Formula	Symmetry	Case	Method	Remark	Result	experiment
rhombohedral Cu2MgPdSc4	R-3m, no. 166	-	DFT-HSE06	-	calculated bandgap energy 0.0 eV	-
BaSr3O4	Pm-3m	P substituting for O (next to 6 Sr), 1 in 16	BEEF-vdW	-	substitutional energy 5.6 eV	-
tetragonal FeScSi	I4/mmm, no. 139	-	DFT-PBEsol	-	lattice parameter along the a axis 3.837 angstrom; unit cell dimension c 12.32 angstrom; density ρ 4.718 g/cm^3; average nearest-neighbour interatomic distance 2.446 angstrom; closest atom–atom distance 2.336 angstrom	-
monoclinic CdS4Se2Zn5	Pm, no. 6	neutral Se_{S} (site 3 of 4), simulation box of 24 atoms	DFT-HSE06	-	calculated largest spacing between adjacent energy levels near the Fermi level 2.651 eV; calculated ε(lowest unoccupied) − ε(highest occupied) 2.651 eV	-
monoclinic BeCl3Cs	C2/m, no. 12	-	r²SCAN+D3(BJ)	-	average electron effective mass 0.43 m0	-
orthorhombic Br3FeTl(001) surface	Pnma, no. 62	film thickness 15.1 Å	DFT-r2SCAN	-	surface energy γ 0.1 J/m^2	-
chalcopyrite AgGaS2	I-42d	P substituting for Ag, 1 in 10	DFT-HSE06	-	calculated largest spacing between adjacent energy levels near the Fermi level 1.522 eV; calculated ε(lowest unoccupied) − ε(highest occupied) 1.522 eV	undoped AgGaS2 (chalcopyrite, I-42d): band gap = 2.7 eV (298 K)
AgCu3In	P-1	-	DFT-r2SCAN	-	calculated bandgap energy 0.0 eV	-
hexagonal GaPtZr	P-62c, no. 190	Sc_{Zr}, 1 out of 12	PET-OMat-S (machine-learned potential)	-	substitutional energy -0.3 eV	-
tetragonal FeRhTa4	P4/mcc, no. 124	-	DFT-PBEsol	-	calculated bandgap energy 0.0 eV	-
triclinic Cd4S4SeZn	P1, no. 1	-	DFT-PBEsol	-	formation energy -0.6 eV/atom	-
hexagonal Cu3Ga2Sc	P63/mmc, no. 194	-	DFT (LDA)	doubtful: it includes the strain energy of another functional's geometry	formation energy -0.3 eV/atom	-